DFT results

We ran HISS on the AgZnGa (100) surface [I4mm] (d_slab = 12.1 Å) and found that its electron work function is 4.1 eV.

We ran SevenNet-0 (machine-learned potential) on the (110) surface of Ta3Si [I-4] (14.4 Å film) and found that its surface energy per unit area is 2.3 J/m².

When Co2Pd3Ni4 [C2/m] is calculated with EAM (force field), the compression modulus is 158 GPa.

We ran HSE06 hybrid DFT on Be2Si2As3P [C2] and found that its compression modulus is 89 GPa.

When the ScRuPtSn (100) surface [I-4m2] (d_slab = 6.4 Å) is calculated with HISS, the calculated bandgap is 0.0 eV.

We ran r2SCAN meta-GGA on the Pd2NiTe4 (001) surface [C2/m] (d_slab = 11.6 Å) and found that its nearest-neighbor distance averaged over all atoms is 2.609 Å, its film thickness (nucleus to nucleus) is 10.77 Å and its minimum distance between any two atoms is 2.538 Å.

As measured, undoped KTaO3 (Pm-3m) has a band gap of 3.4 eV. We ran PBEsol+U on a chromium-on-tantalum substitution in potassium tantalum oxide [Pm-3m] (dopant: Cr, 25%) and found that its calculated widest gap in the density of states around E_F is 0.796 eV and its calculated occupied-unoccupied gap is 0.796 eV.

We ran MACE-MPA-0 (machine-learned potential) on a selenium-on-oxygen substitution (site 3 of 3) in La2ZnPtO6 [P21/c] (sublattice concentration 1/24) and found that its substitutional energy is 4.0 eV.

When the (10-10) surface of Cu4Zn3Al2 [P-3m1] (10.8 Å film) is calculated with DFT-LDA (remark: doubtful: it includes the strain energy of another functional's geometry), the surface energy per unit area is 1.5 J/m².

We ran PBEsol+D3 on a neutral silicon vacancy in GeSiC2 [R3m] (28-atom host supercell, chemical potentials taken from the elemental phases) and found that its formation energy is 3.9 eV.

We ran DFT-LDA on the PtPdCu2 (110) surface [Fm-3m] (d_slab = 4.2 Å) (remark: doubtful: it includes the strain energy of another functional's geometry) and found that its surface energy per unit area is 2.0 J/m².

When a bismuth-on-cadmium substitution (4-fold site) in NaCd4As3 [R-3m] (sublattice concentration 1/16) is calculated with rev-vdW-DF2, the near-Fermi-level density of states (DOS, window half-width ≈ 0.4 eV) is 0.160 states/eV per atom.

When Ir substituting for Ru in RuO2 [Pa-3] (1 in 8) is calculated with HSE06 hybrid DFT, the substitutional energy is 0.4 eV.

When the Ba5As2 (001) surface [C2/c] (d_slab = 12.9 Å) is calculated with r2SCAN meta-GGA, the near-Fermi-level density of states (DOS, window half-width ≈ 0.2 eV) is 0.784 states/eV per atom.

We ran r2SCAN meta-GGA on a rhenium-on-manganese substitution (site 1 of 2) in MgMn5O8 [I-4m2] (sublattice concentration 1/10) (remark: not the ground state; doubtful) and found that its substitutional energy is 4.4 eV.

When CoPd2Cu3Sn2 [Pmmm] is calculated with HISS, the calculated bandgap is 0.0 eV.

When the (010) surface of Ga2AlAsSe3 [Cm] (9.7 Å film) is calculated with WC (remark: doubtful: the cell's symmetry or starting geometry may have kept it from a lower structure), the electron affinity is 4.2 eV.

We ran r2SCAN meta-GGA on Sr2Pt4Zn3In [P-4m2] and found that its near-Fermi-level density of states (DOS, window half-width ≈ 0.4 eV) is 0.327 states/eV per atom.

We ran r2SCAN meta-GGA on a europium-on-strontium substitution (14-fold site) in Sr5Bi3 [P63/mcm] (sublattice concentration 1/20) (remark: doubtful: the cells may be in different spin or electronic states, so their differences needn't come from the stated change) and found that its near-Fermi-level density of states (DOS, window half-width ≈ 0.4 eV) is 0.197 states/eV per atom.

We ran HSE12 on a (11-20) film of HfN (about 8 Å thick, with Mo for the outermost Hf) and found that its calculated bandgap is 0.0 eV.

When a two-dimensional (2D) nanosheet of Sn3ZnO4 [Amm2] (1-layer) is calculated with BEEF-vdW (remark: doubtful), the IP is 5.1 eV.

We ran OFR2 on a neutral Ga vacancy in MgRhGa [P31m] (27-atom cell, from the pure elements) (remark: doubtful: it includes the strain energy of another functional's geometry) and found that its formation energy is 2.0 eV.

When the Ir2MnTe6 (010) surface [C2/m] (d_slab = 7.9 Å) is calculated with r2SCAN meta-GGA, the near-Fermi-level density of states (DOS, window half-width ≈ 0.2 eV) is 0.447 states/eV per atom, the spin polarisation near the Fermi level is 21.16 % and the maximum local spin moment is 4.187 Bohr magnetons.

We ran r2SCAN meta-GGA on a (11-20)-oriented film of MgCu2Se2 (with a thickness of about 8 Å, orientation given in the ordered crystal's own axes) and found that its electron affinity is 3.9 eV.